HfPtPd2 [Cmcm], (001) surface, 6.9 Å film | LDA (remark: doubtful: it includes the strain energy of another functional's geometry) | specific surface energy 2.15 J/m2